{"formula": "bare 4H-polytype SiC(11-20)", "case": "Cl atom (in Cl3Si; bonded to Si, and to Si of the surface) of reacted SiCl4 (split into Cl3Si (on C and Si) and Cl (on Si)), at a coverage of 0.93/nm²", "xc": "r2SCAN ΔSCF on r2SCAN+rVV10 geometries", "remark": "its lab check passed, but had no case like this; other products may be lower", "Cl 2p3/2 binding energy (referenced to the vacuum level of the adsorbate-free surface, calibrated to one measured line) [eV]": 206.10}
{"formula": "amorphous SiO2 with 4.1 OH per nm²", "case": "reaction O-H* + Si2Cl6 → O-SiCl3* + SiHCl3 (first ligand exchange; SiCl3 = trichlorosilyl), 1.45 nm² cell", "xc": "r2SCAN+rVV10", "remark": "one patch of a glass that a learned potential made; charges from the smooth valence density", "Bader charge QB (reacting O, TS) [e]": -1.56, "Bader charge QB (reacting H, TS) [e]": 0.57}
{"formula": "amorphous GaZnO_x (Ga/Zn = 1/2)", "case": "O atom (bonded to 3 Zn; 3.16 Å from the defect) at an O vacancy (charge 0; the missing O was bonded to 1 Ga and 3 Zn; nearest metals Zn at 1.5 Å, Ga at 1.7 Å, Zn at 2.2 Å, Zn at 2.2 Å and Zn at 3.3 Å)", "xc": "r2SCAN", "remark": "such values missed their lab check; a learned potential made the glass", "NQCC C_Q for ¹⁷O [MHz]": 5.12, "electric-field-gradient (EFG) asymmetry η": 0.66}
{"formula": "In 3-mer on clean Ge(100) reconstructed p(2×2) with buckled dimers", "case": "non-reacted adsorption configuration", "xc": "PBEsol", "remark": "the same calculation in r2SCAN+rVV10 missed its lab check; may include a change of the surface itself", "energy of the non-flat (heaped or upright) geometry referenced to the flat-lying geometry [eV]": 1.17}
{"formula": "CHF3 adsorbed on bare Al(111)", "case": "coverage 0.91 per nm², intact", "xc": "r2SCAN+rVV10", "smallest interatomic distance between non-bonded adsorbate F and surface Al atoms [Å]": 3.49, "largest adsorption-induced change in C-F bond length [Å]": -0.003, "largest adsorption-induced change in C-H bond length [Å]": 0.002}
{"formula": "the gas-phase dissociation Mo(CO)5(thf) → Mo(CO)5 + THF", "case": "thf: tetrahydrofuran", "xc": "B2GP-PLYP-D3(BJ)//ωB97X-D3(BJ)", "remark": "not checked against measurements", "0 K bond dissociation energy [eV]": 1.25}
{"formula": "the reaction Al(N(CH3)2)Cl* → Al(N(CH3)2)* + Cl* on Al-terminated Ni2Al3(10-11)", "xc": "r2SCAN+rVV10//rev-vdW-DF2", "remark": "the same calculation in rev-vdW-DF2 missed its lab check", "forward activation barrier from the adsorbed reactant [eV]": 0.56}
{"formula": "the reaction Sc(Me-amd)Cp2* → Sc(cyclo[CCHCHCHCH])(Me-amd)(Cp)* + H* on Al/Sc-terminated Al3Sc(111) precovered with 2.0 (Cp) per nm²", "case": "2.03 nm² cell, Me-amd: N,N'-dimethylacetamidinate", "xc": "optB88-vdW//rev-vdW-DF2", "remark": "the same calculation in rev-vdW-DF2 missed its lab check on clean surfaces' barriers", "forward activation barrier from the adsorbed reactant [eV]": 1.26}
{"formula": "GaN(10-10), with one OH on each top Ga and one H on each top N, after replacing 2.0 OH per nm² by Cl", "case": "0.99 nm² cell", "xc": "r2SCAN+rVV10", "q_Ga from Bader analysis before modification, averaged over surface Ga that will bond to 1 added Cl [e]": 1.75, "mean atoms-in-molecules (AIM) Bader charge after the modification for surface Ga having 1 added Cl in its coordination shell [e]": 1.67, "average backbond length to N before the modification for surface Ga bound to 1 of the added Cl (intact backbonds only) [Å]": 1.946, "mean Ga–N back-bond length after modification, intact back bonds of surface Ga bonded to 1 added Cl [Å]": 1.941}
{"formula": "interfacial In in the Ir(111)/Ti-TiN(111) coincidence interface (Ti-terminated TiN)", "case": "1 solute per 1.02 nm², 16:13 surface unit cell match, twist angle 13.9°, TiN strain 0.8% and 0.8%", "xc": "PBEsol", "remark": "the same calculation in r2SCAN missed its lab check; an idealized interface, with no sites tried inside the TiN; the conductor would break within itself first", "Rice-Wang change in cleavage work per impurity atom (negative when embrittling), impurity left on the Ir side of the cleaved interface [eV]": -1.90}
{"formula": "amorphous InGaO_x (In/Ga = 1/1)", "case": "In atom (with a share of the trapped electrons; neighbours O at 2.11, 2.14, 2.28, 2.29 and 2.47 Å; nearest metal Ga at 2.69 Å; 2.0 Å from the defect) at an O vacancy holding one H (charge -1; as H on metal; the missing O was bonded to 3 In and 1 Ga; nearest metals Ga at 1.7 Å, In at 2.0 Å, In at 2.4 Å, In at 2.7 Å and In at 2.9 Å)", "xc": "r2SCAN", "remark": "not checked against measurements; a learned potential made the glass; the structure isn't a minimum in HSE06; it may ionize in a larger cell; metals trap two of the electrons, and in HSE06 such forms are almost never as stable as charge +1; without the cell's charged background, about 0.2 eV higher per unit of positive charge; with the core hole its sign may differ", "initial-state In 1s binding energy relative to the average for indium in the defect-free film [eV]": -0.26, "initial-state In 1s core-level binding energy shift relative to the same atom in the defect-free structure [eV]": 0.18}
{"formula": "amorphous phase of Al3O3N", "case": "reaction Al-N + NH3 → Al-NH2 + H-N of one molecule with one Al-N bond, one 2.04 Å bond chosen for a low-energy saddle point, first shell 1 O + 3 N around the attacked Al and 4 Al around the leaving N, whose remaining bonds make angles of 107°, 110° and 112° with that bond", "xc": "r2SCAN+rVV10", "remark": "this method missed its lab check on reaction energies; a learned potential made the glass; other bonds change too; the search is unsure in glasses with a metal", "free energy change of the reaction at 25 °C with every gaseous species at 1 bar [eV]": 0.76, "free energy change of the reaction at 400 °C with every gaseous species at 1 bar [eV]": 1.47, "free energy change of the reaction at 900 °C with every gaseous species at 1 bar [eV]": 2.37}
{"formula": "H-terminated Si(111) with 7.8 H per nm² replaced by Br", "case": "one impact of a neutral 25 eV Ar atom, incidence normal to the surface, impact site 0.1 Å from the uppermost Si atom, passing 0.10 Å from Br sitting 2.2 Å above the top and 0.10 Å from Si sitting at the top, target at 0 K, depths relative to the host's topmost atom, positive down", "xc": "r2SCAN molecular dynamics", "remark": "one trajectory, not a mean", "instantaneous penetration depth of the projectile at 48.1 fs [Å]": -4.31}
{"formula": "In-Ga-Zn oxide (amorphous, 1:4:1 metal atomic ratio)", "case": "O atom (bonded to 2 Ga and 1 Zn; 3.65 Å from the defect) at an O vacancy holding two H (charge +2; as one H on metal and a hydroxyl; the missing O was bonded to 1 In, 1 Ga and 1 Zn; nearest metals Ga at 2.1 Å, Zn at 2.2 Å, In at 2.7 Å, Ga at 2.8 Å and Zn at 3.1 Å)", "xc": "r2SCAN", "remark": "not checked against measurements; a learned potential made the glass; without the cell's charged background, about 0.2 eV higher per unit of positive charge; with the core hole its sign may differ", "initial-state O 1s binding energy relative to the average for oxygen in the defect-free film [eV]": 0.13, "initial-state O 1s core-level binding energy shift relative to the same atom in the defect-free structure [eV]": 0.05}
{"formula": "Cl diffusion along the coincidence interface of Mo(110) with Ru(0001)", "case": "matched at 15:16 surface cells, rotated by 24.7°, Ru strained by 3% and 0.9%", "xc": "RPBE", "remark": "the same calculation in r2SCAN missed its lab check; an idealized interface", "migration energy of the Cl–vacancy pair on Mo sites along [-111] [eV]": 1.97, "migration energy of the Cl–vacancy pair on Mo sites along [1-12] [eV]": 1.97, "diffusion barrier of the Cl interstitial or interstitialcy along [-111] [eV]": 1.13, "diffusion barrier of the Cl interstitial or interstitialcy along [1-12] [eV]": 1.13}
{"formula": "TaB2", "sg": "P6/mmm", "case": "W migration by the vacancy mechanism, on Ta's site, paired with a vacancy of Ta", "xc": "PBEsol on r2SCAN geometries", "remark": "the same calculation in r2SCAN missed its lab check", "activation energy of diffusion at a fixed vacancy concentration [eV]": 5.83}
{"formula": "GaAl3P4", "sg": "P-43m", "case": "interstitial Si, an ordered alloy", "xc": "HSE06", "remark": "a lower state may be missing; a charge may not be stable; this method missed its lab check on levels", "0–0 transition energy for hole capture starting from charge state +1 [eV]": 1.24, "Franck–Condon relaxation energy on hole trapping by the +1 charge state [eV]": 0.78}
{"formula": "a single N adatom on bare α-Al2O3(0001)", "xc": "r2SCAN+rVV10", "nearest-neighbour distance to O at the preferred adsorption site [Å]": 1.50, "Δz from the clean surface's topmost atom, at the most stable binding site [Å]": 1.33, "Bader charge in the most favourable adsorption site [e]": -0.53, "magnitude of the adatom's Hirshfeld magnetic moment (spin only) at the lowest-energy site [Bohr magnetons]": 0.82}
{"formula": "SiGe (F-43m) at a substitutional Cd doping level of 3.7×10²⁰ cm⁻³ (Si-site dopant fraction x = 1.56%)", "case": "ordered-alloy model without spin-orbit coupling, periodic arrangement of neutral dopant atoms, undoped bulk r2SCAN cell dimensions", "xc": "LAK on r2SCAN geometries", "remark": "not checked against measurements; its carriers are neither clearly free nor bound; the valence band edge is ill-defined", "ΔE on doping, lowest split VBM level (minority spin) [eV]": -0.195, "minority-spin spectral weight of the lowest level of the split valence band edge [%]": 59, "minority-spin VB edge shift (doped − undoped), second-lowest split level [eV]": 0.456, "host VBM character of the second-lowest VBM-derived minority-spin level [%]": 39}
{"formula": "ZnO", "case": "Ag atom occupying a Zn lattice site adjacent to a Mg atom occupying a Zn lattice site, charge +1, spin 1, about C1 symmetry, nucleus: Mg with 4 O at 1.93 to 1.96 Å, part of the defect, 3.35 Å from the atom with the most spin", "xc": "HSE06", "remark": "the isotropic part lacks core polarization", "smallest-magnitude principal value of the ²⁵Mg hyperfine tensor [MHz]": 0.23, "²⁵Mg HFC principal component Aii (middle in magnitude) [MHz]": 0.48, "magnesium-25 hyperfine interaction along the principal axis of strongest coupling [MHz]": 0.49}
{"formula": "W substituting for Si at the Σ11 (113)[1-10] symmetric tilt grain boundary in fluorite NiSi2", "case": "one solute atom per 0.72 nm²", "xc": "r2SCAN", "remark": "not checked against measurements; the cut leaves faces that lie above the crystal's plain ones", "effect of solute on work of separation, per solute atom, Rice-Wang (positive = cohesion-enhancing, negative = embrittling), without solute rearrangement to other surface sites [eV]": 2.41, "solute-induced change in work of separation, without solute migration to a more stable surface site [J m-2]": 0.54, "free-surface segregation energy from its most stable form, off the lattice sites beside an empty Si site, in bulk NiSi2 (negative if bound) (solute left where the cleavage finds it) [eV]": 1.65}
{"formula": "β-Si3N4(0001) (6.0 NH2/nm², 6.0 NH/nm²)", "case": "O atom (in a molecule with no bond to the surface; bonded to H and C; accepting an H bond from N, donating an H bond to N) of intact adsorbed tBuCOOH, at a coverage of 0.67/nm²", "xc": "HSE06 ΔSCF on r2SCAN+rVV10 geometries", "remark": "not checked against measurements", "core-level O 1s binding-energy shift (relative to O bonded to H and C in gaseous tBuCOOH) [eV]": -3.23}
{"formula": "V_O–La complex (2 La in place of 2 Hf adjacent to the vacancy) near the HfO2/SiO2 interface (both amorphous)", "case": "at a depth of 2.7 Å in amorphous HfO2 from interface 1", "xc": "HISS", "remark": "one site in one model; a metastable level in HSE06; includes a wider rearrangement of the stack; the same calculation in HSE06 missed its lab check", "(+1/0) charge transition level above the VBM of amorphous HfO2 [eV]": 1.25}
{"formula": "initially bare Si0.5Ge0.5(100), with buckled dimers (p(2×2)), after adsorbing 9.8 Br per nm²", "case": "reaction 1/2 Br2(g) → Br(surface), 1.23 nm² cell", "xc": "r2SCAN+rVV10", "remark": "this method missed its lab check on metals; a rebuilt layer, which a real surface needn't reach; one random arrangement of the alloy", "average reaction energy from zero to this coverage [eV]": -1.80, "average ΔE of reaction over the coverage range from 8.2 per nm² to the present coverage [eV]": -1.22}